DFT results

When a Cl atom (in AlCl2; bonded to Al, and to Al of the surface) of reacted AlCl3 (split into AlCl2 (on Al and N) and Cl (on Al)) on clean AlN(10-10) surface (coverage 1.08 per nm²) is calculated with r²SCAN ΔSCF on r²SCAN+rVV10 geometries (remark: not checked against measurements; other products may be lower), the E_B(Cl 2p3/2) − E_B(Cl 2p3/2, Cl bonded to Al in AlCl3 gas) is -1.26 eV, the initial-state term of ΔE_B(Cl 2p3/2) relative to Cl attached to Al in AlCl3 gas is 0.38 eV and the electronic relaxation part of the chlorine 2p3/2 XPS shift, referenced to Cl attached to Al in AlCl3 vapour is -1.64 eV.
When a Cl atom (bonded to Hf) of intact adsorbed HfCl4 on pristine (0001) facet of β-phase Si3N4 (coverage 0.67 per nm²) is calculated with HSE06 ΔSCF on r²SCAN+rVV10 geometries (remark: not checked against measurements; the surface is metastable, as it has a lower form; partly dissociated, with a bond stretched by over 18%), the E_B(Cl 2p3/2) − E_B(Cl 2p3/2, Cl bonded to Hf in HfCl4 gas) is -2.39 eV.